1. monoclinic disilicon carbide (Si2C) in Cm, substitutional S on the C site (S_C) (site 1 of 4), 1 of 12 replaced: hybrid DFT (HSE06) (remark: doubtful: it includes the strain energy of another functional's geometry) substitution energy 1.3 eV
2. wurtz-stannite CZSiS, substitutional Ca on the Cu site (Ca_Cu), 1 of 8 replaced: DFT (LDA) (remark: doubtful: it includes the strain energy of another functional's geometry) substitution energy -0.6 eV